Simulation summary

Compound  System  Method  Remark  e²Qq/h of ³³S [MHz]  Voronoi atomic spin population ρ [electrons]
diamond cubic Si  Bi(Si)-S(Si) associate, charge 0, spin 1/2, about Cs symmetry, nucleus: S with 3 Si at 2.30 to 2.33 Å, part of the defect, 2.33 Å from the atom with the most spin  PBEsol on HSE06 geometries  probably depends on the cell's size  23.4  0.035